Calculated properties

tetragonal NiRb2Br5 (I4mm) | PBEsol+DMFT | max. long-lived d moment (PM state): 1.088 μ_B | maximum short-time (τ = 0) d-shell moment: 1.432 μ_B
Ti6Co5Ni3Zn2 (Pm) | MACE-MPA-0 (machine-learned potential) | compression modulus: 163 GPa
monoclinic Be2MgS3 (Cc), (010) surface plane, 10.9 Å film | PBEsol+D3(BJ) | electron affinity χ: 2.86 eV
monoclinic Ga6InP3As4 (Cm) | HSE | computed largest energy gap near the Fermi level: 1.470 eV | computed energy gap between occupied and unoccupied states: 1.470 eV
rhombohedral Al8PAs7 (R3), neutral vacancy on the aluminum sublattice (V_Al) (site 2 of 4), 64-atom cell | r2SCAN+D3(BJ) | computed largest energy gap near the Fermi level: 0.701 eV | computed energy gap between occupied and unoccupied states: 0.000 eV
orthorhombic scandium(III) telluride (Fddd), (001) surface plane, 6.1 Å film | PET-OMAD-S (machine-learned potential) | surface energy γ: 0.44 J/m^2
orthorhombic AlGa2N3 (C2221), (110) surface plane, 8.5 Å film | HSE | ionization energy: 6.11 eV
rhombohedral ZrKTe2 (R3m), antimony-for-tellurium substitution (Sb_Te) (site 2 of 2), 1 in 14 | r²SCAN | unit cell dimension a: 4.164 Å | c-axis length: 25.39 Å | mean distance between the dopant and its 3 nearest neighbours: 2.892 Å | volume change per atom: 0.364 %
hexagonal CaBaAs2 (P-6m2), (11-20) surface plane, 14.2 Å film | r2SCAN+rVV10 (remark: doubtful: it includes the strain energy of another functional's geometry) | surface energy γ: 0.92 J/m^2
Si6CGe5 (Pm), Sn substituting for Ge (site 2 of 5), 1 in 20 | GGA-PBEsol | DOS near E_F (about ±0.4 eV): 0.107 states/eV per atom
orthorhombic ReW3S4Se4 (Pmm2), neutral selenium-on-tungsten antisite (Se_W) (site 1 of 3), 24-atom cell, from the pure elements | r2SCAN+rVV10 | formation enthalpy: 5.34 eV
MgCu2SiS4 (Pmn21), Ta substituting for Mg, 1 in 4 | GGA-PBEsol | energy of substitution: 4.03 eV